Calculated properties

crystal; space group; case; functional; N(E) within ~0.4 eV of EF [states/eV per atom]
Hf2Si (dihafnium silicide); No. 140; rhodium incorporated on the silicon sublattice (Rh_Si), 1/8 substitution; BLYP; 0.677